Simulation summary

Task: estimate the PBEsol+U result for 2H-YCuO2 (P63/mmc).
Answer: theoretical bandgap energy 2.81 eV
Measurements on YCuO2 (phase not stated) find an optical gap of 3.5 eV.